Sc3Ti3W2Zn4 (space group I4/mmm) by r2SCAN+D3(BJ)-ATM -> net magnetic moment 0.1 μB per atom
Sc4ZrTi3In4 (space group C2/m) by DFT-r2SCAN -> net magnetic moment 0.7 μB per atom
BaCuF4 (space group P4/mbm) by PBE0 -> net magnetic moment 0.2 μB per atom
ZrVAs2 (space group P63mc), same cell size and shape as ZrTiAs2 by TM -> net magnetic moment 0.4 μB per atom
Co2Fe3 (space group C2/m), under biaxial strain of -1.2% in the (001) plane by DFT (LDA) -> net magnetic moment 2.3 μB per atom
VCrPt4 (space group Pmmm), uniaxial strain ε = -3% along [010] by DFT-r2SCAN (remark: doubtful) -> net magnetic moment 0.2 μB per atom
L12 CrPd3, sheared by +6.75% between the [110] and [001] axes by r2SCAN+SOC (remark: not the ground state) -> net magnetic moment 0.8 μB per atom
Sr2Fe2OS2Cl2 (space group I4/mmm), +2% [001] uniaxial strain, lateral dimensions fixed by optB86b-vdW -> net magnetic moment 0.9 μB per atom
MnGeF6 (space group P-1) by DFT-PBEsol -> net magnetic moment 0.0 μB per atom
MoTeS4 (space group P2/m) by OFR2 -> net magnetic moment 0.3 μB per atom
FeRuRhGe (space group F-43m) by DFT-r2SCAN -> net magnetic moment 1.2 μB per atom
Hf2VTiN4 (space group Pmm2) by DFT-PBEsol -> net magnetic moment 0.1 μB per atom
cobalt monoboride (space group P63/mmc), same cell size and shape as IrB by optB88-vdW -> net magnetic moment 0.0 μB per atom
Co7Ag (space group Fm-3m) by DFT-PBEsol -> net magnetic moment 1.4 μB per atom
Ag3PdNi (space group P2/m), at 4 GPa by DFT-PBEsol -> net magnetic moment 0.0 μB per atom
Pb2Fe2OS2F2 (space group I4/mmm), under biaxial strain of -1% in the (001) plane by DFT-PBEsol -> net magnetic moment 0.8 μB per atom
Y2CrN (space group R-3m), under biaxial strain of +1.5% in the (0001) plane by HSE12s -> net magnetic moment 0.8 μB per atom
CoPt2Ni (space group P4/mmm) by DFT-HSE06 (remark: doubtful: the run may have ended in a false, metastable or unconverged electronic or spin state) -> net magnetic moment 1.1 μB per atom
BaNi4O8 (space group R-3m) by r2SCAN-L -> net magnetic moment 0.2 μB per atom
TiNbO4 (space group I-4m2) by DFT-PBEsol -> net magnetic moment 0.1 μB per atom
Mo2SSe2Te (space group P3m1), same cell size and shape as Hf2SSe2Te by DFT (LDA) -> net magnetic moment 0.0 μB per atom
VRh2Sn (space group I4/mmm) by r2SCAN+SOC -> net magnetic moment 0.5 μB per atom
TaFe4Pd (space group F-43m) by vdW-DF-cx -> net magnetic moment 1.2 μB per atom
RuAlCl6 (space group R-3m), uniaxial strain ε = -2% along [0001] by sX-LDA (remark: not the ground state) -> net magnetic moment 0.0 μB per atom